DFT results

## Li7O2Cl3 (space group I4/mmm), at 6 GPa
DFT (PBEsol) results
lowest zone-center optical phonon frequency (negative if imaginary): 112.6 cm^-1
one-third of the trace of the high-frequency dielectric tensor: 3.265
zero-frequency electronic refractive index (directional average): 1.807
n_e − n_o: -0.004

## tetragonal Cu2AlBSe4 (space group #82), ε_[001] = -1.5%, uniaxial
DFT (PBEsol) results
lowest zone-center optical phonon frequency (negative if imaginary): 63.59 cm^-1

## trigonal TaSi2C3 (space group #156)
PET-OMat-S (machine-learned potential) results
lowest zone-center optical phonon frequency (negative if imaginary): 111.0 cm^-1

## tetragonal ScPtCd (space group #107)
PET-OMat-S (machine-learned potential) results
lowest zone-center optical phonon frequency (negative if imaginary): 96.26 cm^-1

## rhombohedral Sr2Au3Ge (space group #166), ε_biax = -0.75% in the (0001) plane
hybrid DFT (HSE06) results
lowest zone-center optical phonon frequency (negative if imaginary): 28.06 cm^-1

## cubic Hf3MnO (space group #221)
DFT (r2SCAN) results
lowest zone-center optical phonon frequency (negative if imaginary): 111.7 cm^-1

## tetragonal diiron boride, 4 GPa
MACE-MPA-0 (machine-learned potential) results
lowest zone-center optical phonon frequency (negative if imaginary): 79.81 cm^-1

## rhombohedral ordered MgS0.4Se0.4Te0.2 (space group #160)
DFT (r2SCAN) results
lowest zone-center optical phonon frequency (negative if imaginary): 33.42 cm^-1

## rhombohedral K3RbBeSb2 (space group #160)
DFT (r2SCAN) results
lowest zone-center optical phonon frequency (negative if imaginary): 29.14 cm^-1
one-third of the trace of the high-frequency dielectric tensor: 4.401
zero-frequency electronic refractive index (directional average): 2.098

## Ga4PAs2Sb (space group R3m)
PET-OMAD-S (machine-learned potential) results
lowest zone-center optical phonon frequency (negative if imaginary): 41.47 cm^-1

## orthorhombic Mg2Pd2Ga (space group #71)
DFT (PBEsol) results
lowest zone-center optical phonon frequency (negative if imaginary): 73.33 cm^-1

## monoclinic InAl3Ga3P4Sb3 (space group #8), ε_biax = -3% in the (001) plane
SevenNet-0+D3(BJ) (machine-learned potential) results
lowest zone-center optical phonon frequency (negative if imaginary): 24.01 cm^-1